crystal  space group  system  theory  energy difference ΔE with respect to the unstrained lattice [meV/atom]  direction-averaged in-plane stress σ$_{ip}$ (positive for tension) [GPa]
Pb2Cd2SnS5  I4mm  +0.5% biaxial strain in the (110) plane  DFT (PBEsol)  0.407  0.700